Calculated properties

* CaSi2O5 in P-1: derived from r2SCAN and from diffusion Monte Carlo on cohesion (with LDA's fixed nodes) cohesive energy per unit volume from diffusion Monte Carlo 0.618 eV/Å³
* LaCu3Ni4O12 in Im-3, (321) surface: DFT-r2SCAN specific surface energy 1.47 J m⁻²